AuO(110) surface (space group P2_1/c), 7.8 Å thin film; WC (remark: doubtful: it includes the strain energy of another functional's geometry); surface energy: 1.26 J/m²
FeAl2 (space group P4/mmm), Ru substituting for Fe, 1 in 8; LDA; density of states within about 0.4 eV of the Fermi level: 0.604 states/eV per atom; spin polarisation near the Fermi level: -29.22 %; net spin moment of the cell: 4.396 μB; largest spin moment on one atom: 1.041 μB
Rh5ScMg4(110) surface (space group P4/mmm), 6.6 Å thin film; LDA; work function: 4.21 eV
Ag2Na4PSb (space group Amm2), antimony-site silicon, site fraction 1/4; HSE06; theoretical gap between filled and empty levels: 0.157 eV; net spin moment of the cell: 1 μB; largest spin moment on one atom: 0.170 μB
NiSnSb2 (space group P3m1), (11-20) surface, 6.1 Å film; PBEsol; density of states within about 0.2 eV of the Fermi level: 0.723 states/eV per atom
Ga4Ir2Sc(0001) surface (space group R-3m), 20.7 Å thin film; vdW-DF-cx; density of states within about 0.2 eV of the Fermi level: 0.501 states/eV per atom
IrLaSb (space group P31m), neutral antisite antimony on the iridium sublattice (next to 6 La and 3 Sb), 27-atom supercell, elemental reference states; OFR2 (remark: doubtful: it includes the strain energy of another functional's geometry); formation energy: 0.90 eV
L12 Pt3In (space group Pm-3m); optB88-vdW; density of states within about 0.4 eV of the Fermi level: 0.721 states/eV per atom
ZnPt4Fe (space group P4/mmm); PBEsol; formation energy: -0.29 eV per atom
NbSc2Si2 (space group P4/mbm), niobium-site tungsten, site fraction 1/6; r2SCAN; density of states within about 0.4 eV of the Fermi level: 0.720 states/eV per atom
ordered WSe1.5Te0.5 (space group P2/m), tellurium-site arsenic, site fraction 1/4; r²SCAN+D3(BJ); lattice constant a: 5.795 Å; lattice constant b: 3.348 Å; lattice constant c: 13.23 Å; mean distance from the doped site to its 3 nearest neighbours: 2.538 Å; change in volume per atom: -1.779 %
GeSi6C6Sn (space group Cm), neutral vacancy on the carbon sublattice (site 4 of 6), 28-atom supercell, elemental reference states; MS-B86bl (remark: doubtful: it includes the strain energy of another functional's geometry); formation energy: 3.87 eV
Sc3PdGa5 (space group P-62m); r2SCAN; formation energy: -0.81 eV per atom
NiB4O7 (space group Cmcm), Si substituting for B (site 2 of 2), 1 in 16; PBEsol; lattice constant a: 10.95 Å; lattice constant b: 6.416 Å; lattice constant c: 5.201 Å; mean distance from the doped site to its 4 nearest neighbours: 1.616 Å; change in volume per atom: 3.088 %
Al2Ga3P2As3 (space group Cm); r²SCAN+rVV10; theoretical widest gap near the Fermi level: 1.707 eV; theoretical gap between filled and empty levels: 1.707 eV
Pd6Ge2As (space group P-62m); PET-OMat-S (machine-learned potential) (remark: without LO-TO splitting); highest zone-center phonon: 217 cm⁻¹
Co5Ba5O14 (space group P-3m1), barium-site hafnium (6-fold site), site fraction 1/5; r2SCAN; mean distance from the doped site to its 6 nearest neighbours: 2.134 Å; change in volume per atom: -7.200 %
Au2CaBaSb2 (space group P-3m1), neutral vacancy on the calcium sublattice, 24-atom supercell, elemental reference states; PBEsol; formation energy: 3.35 eV
Al5Cu2Ni2Co (space group P4mm), copper-site zinc (next to 8 Al, 5 Cu and 1 Ni), site fraction 1/8; r2SCAN; lattice constant a: 2.892 Å; lattice constant c: 14.63 Å; mean distance from the doped site to its 14 nearest neighbours: 2.750 Å; change in volume per atom: 0.751 %
La2RuZn4 (space group P4/nmm), (100) surface, 3.5 Å film; r2SCAN; work function: 3.82 eV
Al2B2N3As (space group Cm), (010) surface, 5.3 Å film; HSE06 (remark: doubtful: it includes the strain energy of another functional's geometry); surface energy: 1.06 J/m²
Zr4InSiC2 (space group P-6m2); PBEsol; density of states within about 0.2 eV of the Fermi level: 0.362 states/eV per atom; shear modulus (Hill average): 93.85 GPa; Young's modulus (Hill average): 231.0 GPa; elastic constant C11: 266.9 GPa; elastic constant C12: 75.65 GPa; elastic constant C13: 86.72 GPa
BiZnSrF (space group P4/nmm), bismuth-site tin, site fraction 1/8; SevenNet-l3i5 (machine-learned potential); substitution energy: -0.33 eV
Ti5NbC6 (space group C2/m); PBEsol; formation energy: -0.90 eV per atom
PtPd5Yb2 (space group I4/mmm); OFR2; density of states within about 0.4 eV of the Fermi level: 0.780 states/eV per atom; energy of mixing from YbPt3 and YbPd3 in the Pm-3m structure: -5.515 meV/atom
InLi2RbCl6 (space group R-3), neutral vacancy on the chlorine sublattice, 30 atoms per supercell; HISS; theoretical widest gap near the Fermi level: 3.015 eV; theoretical gap between filled and empty levels: 1.787 eV; net spin moment of the cell: 1 μB; largest spin moment on one atom: 0.320 μB
SnCdEu (space group P6_3mc); BEEF-vdW; spin polarisation near the Fermi level: 94.14 %; largest spin moment on one atom: 6.641 μB
Hf2Se3 (space group P2_1/m); r2SCAN; theoretical gap between filled and empty levels: 0.000 eV
AlIrMn2 (space group F-43m); PBEsol (remark: doubtful; without LO-TO splitting); highest zone-center phonon: 354 cm⁻¹
zinc-blende CdS, cadmium-site calcium, site fraction 1/16; HSE06; substitution energy: -2.42 eV
PdCuZnAl (space group F-43m), (110) surface, 10.6 Å film; BEEF-vdW (remark: doubtful: it includes the strain energy of another functional's geometry); surface energy: 1.17 J/m²
TiBaO3 (space group C222_1), barium-site rubidium (site 2 of 2), site fraction 1/6; PBEsol; net spin moment of the cell: 0.904 μB; largest spin moment on one atom: 0.159 μB